{"compound": "ZrNi5As", "space_group": "P4/mmm", "system": "neutral Ni-on-Zr antisite, 28-atom cell", "method": "PBEsol", "electronic DOS in a window of about ±0.4 eV centered on the Fermi energy [states/eV per atom]": 0.615, "DOS spin polarization near EF [%]": -8.65, "total magnetization of the cell [Bohr magnetons]": 0.538, "highest spin magnetic moment among all atomic sites [Bohr magnetons]": 0.353}
{"compound": "Pt₂NiGa", "space_group": "P4/mmm", "method": "r2SCAN+rVV10", "electronic DOS in a window of about ±0.4 eV centered on the Fermi energy [states/eV per atom]": 0.764}
{"compound": "CsCl-type RuSi", "space_group": "Pm-3m", "system": "Sb substituting for Si, 1 in 16", "method": "r2SCAN+SOC", "remark": "doubtful: the average over energy may be far from the value at the Fermi level itself, and can even change the other way", "electronic DOS in a window of about ±0.4 eV centered on the Fermi energy [states/eV per atom]": 0.226}
{"compound": "Pd₄NiCuSn₂", "space_group": "Pmmm", "system": "Ag_Ni center, 1 out of 4", "method": "r2SCAN+rVV10", "electronic DOS in a window of about ±0.4 eV centered on the Fermi energy [states/eV per atom]": 0.399}
{"compound": "Ba₂NiSi₃", "space_group": "P6̄2m", "system": "Ga_Si center (site 1 of 2), 1 out of 18", "method": "r2SCAN", "electronic DOS in a window of about ±0.4 eV centered on the Fermi energy [states/eV per atom]": 0.358}
{"compound": "BaSr₂Cu", "space_group": "R3m", "system": "Na_Sr center (site 1 of 2), 1 out of 14", "method": "HSE06", "electronic DOS in a window of about ±0.4 eV centered on the Fermi energy [states/eV per atom]": 0.863}
{"compound": "ZrTi₄NbN₆", "space_group": "P3m1", "system": "neutral v_Nb center, periodic cell with 48 atoms", "method": "HSE06", "electronic DOS in a window of about ±0.4 eV centered on the Fermi energy [states/eV per atom]": 0.307}
{"compound": "V₄Rh₄Co", "space_group": "I4/mmm", "system": "Pd_Rh center, 1 out of 12", "method": "HSE06", "electronic DOS in a window of about ±0.4 eV centered on the Fermi energy [states/eV per atom]": 0.632}
{"compound": "Fe3Al2Si", "space_group": "P-3m1", "system": "Cu substituting for Fe (8-fold site), 1 in 27", "method": "PBEsol", "electronic DOS in a window of about ±0.4 eV centered on the Fermi energy [states/eV per atom]": 0.890, "DOS spin polarization near EF [%]": -22.94}
{"compound": "La₂Ag₃CuAl₄", "space_group": "P4̄m2", "system": "neutral Cu_Ag center (4-fold site), periodic cell with 40 atoms", "method": "r2SCAN+SOC", "electronic DOS in a window of about ±0.4 eV centered on the Fermi energy [states/eV per atom]": 0.589}
{"compound": "Pt₃Ag₃Te₈", "space_group": "R3̄m", "system": "neutral Ag_Te center (next to 1 Ag and 3 Pt), periodic cell with 28 atoms", "method": "HSEsol", "electronic DOS in a window of about ±0.4 eV centered on the Fermi energy [states/eV per atom]": 0.431}
{"compound": "Au₁₃Cu₃", "space_group": "Amm2", "system": "Hg_Au center (site 4 of 7), 1 out of 26", "method": "r2SCAN", "electronic DOS in a window of about ±0.4 eV centered on the Fermi energy [states/eV per atom]": 0.264}
{"compound": "Ta₂MoRh₉", "space_group": "P4/mmm", "system": "neutral v_Mo center, periodic cell with 48 atoms", "method": "r2SCAN", "electronic DOS in a window of about ±0.4 eV centered on the Fermi energy [states/eV per atom]": 0.639}
{"compound": "ScZnGaAl", "space_group": "Pmmm", "system": "neutral Al_Sc center, periodic cell with 32 atoms", "method": "HISS", "electronic DOS in a window of about ±0.4 eV centered on the Fermi energy [states/eV per atom]": 0.269}
{"compound": "La2Au3Ag", "space_group": "Fmmm", "system": "Hg substituting for Au (site 1 of 2), 1 in 18", "method": "SG4", "electronic DOS in a window of about ±0.4 eV centered on the Fermi energy [states/eV per atom]": 0.737}
{"compound": "PdIn", "space_group": "Pm3̄m", "system": "W_In center, 1 out of 16", "method": "rev-vdW-DF2", "electronic DOS in a window of about ±0.4 eV centered on the Fermi energy [states/eV per atom]": 0.500}